DFT results

## USn3 [P4/mmm], neutral U vacancy, 32-atom cell, U-rich
PET-OMat-S (machine-learned potential) results
energy of formation: 0.9 eV

## SrZr$_2$Pt$_2$ [I4/mmm], neutral Pt vacancy defect (Vac$_\text{Pt}$), 25-atom host supercell, chemical potentials taken from the elemental phases
PBEsol results
energy of formation: 4.6 eV

## Rh7Co [Fm-3m], neutral Co vacancy, 32-atom cell, Rh-rich
r2SCAN results
remark: not the ground state
energy of formation: 1.6 eV

## Y2CoZn [P4/mmm], neutral Y-on-Zn antisite, 32-atom cell, from the pure elements
SOGGA results
remark: doubtful: it includes the strain energy of another functional's geometry
energy of formation: 1.3 eV

## NbMoSe$_4$ [R3m], neutral native Nb interstitial (Nb$_\text{i}$), 24-atom host supercell, chemical potentials taken from the elemental phases
r2SCAN results
remark: doubtful: it includes the strain energy of another functional's geometry
energy of formation: 0.5 eV

## LiNi2IO6 [R3], neutral Ni vacancy (site 1 of 2), 40-atom cell, from the pure elements
HSE06 results
remark: doubtful: it includes the strain energy of another functional's geometry
energy of formation: 6.9 eV

## MgPbSn$_2$Te$_4$ [P2/m], neutral Pb on the Te site (Pb$_\text{Te}$) (next to 1 Mg, 2 Pb and 3 Sn), 32-atom host supercell, chemical potentials taken from the elemental phases
r²SCAN+rVV10 results
remark: doubtful: it includes the strain energy of another functional's geometry
energy of formation: 1.9 eV

## BeO [P63/m], neutral Be interstitial, 36-atom cell, Be-rich
PET-OMat-S (machine-learned potential) results
energy of formation: 2.7 eV

## BaTiO$_3$ [Pm], neutral Ba vacancy defect (Vac$_\text{Ba}$), 30-atom host supercell, chemical potentials taken from the elemental phases
LDA results
remark: doubtful: it includes the strain energy of another functional's geometry
energy of formation: 9.9 eV

## TiFe7 [Im-3m], neutral Fe vacancy (next to 6 Fe and 2 Ti), 32-atom cell, Ti-rich
r²SCAN+rVV10 results
remark: doubtful: it includes the strain energy of another functional's geometry
energy of formation: 1.8 eV

## Hf3Ta2S2Se8 [Cm], neutral Ta vacancy (next to 1 S and 5 Se), 30-atom cell, from the pure elements
HSE06+D3(BJ) results
remark: doubtful: it includes the strain energy of another functional's geometry
energy of formation: 3.9 eV

## Ga$_2$NAs [R3m], neutral Ga vacancy defect (Vac$_\text{Ga}$) (4-fold site), 28-atom host supercell, chemical potentials taken from the elemental phases
PET-OMAD-S (machine-learned potential) results
energy of formation: 0.6 eV

## RuIn$_2$BiO$_8$ [Cmmm], neutral In vacancy defect (Vac$_\text{In}$), 24-atom host supercell, chemical potentials taken from the elemental phases
PBEsol results
remark: doubtful
energy of formation: 6.3 eV

## Cd$_2$Hg$_3$S$_3$Se$_2$ [Imm2], neutral Hg vacancy defect (Vac$_\text{Hg}$) (site 3 of 3), 30-atom host supercell, chemical potentials taken from the elemental phases
rev-vdW-DF2 results
remark: doubtful: it includes the strain energy of another functional's geometry
energy of formation: 2.1 eV

## monoclinic Rb₂PdPtO₄ [Pm], neutral vacant rubidium site (next to 6 O and 3 Pt), 32-atom cell, from the pure elements
r²SCAN-L results
remark: doubtful: it includes the strain energy of another functional's geometry
energy of formation: 3.4 eV

## MgCd2Te3 [P3m1], neutral Mg vacancy (site 1 of 2), 36-atom cell, from the pure elements
PET-OMat-S (machine-learned potential) results
energy of formation: 3.4 eV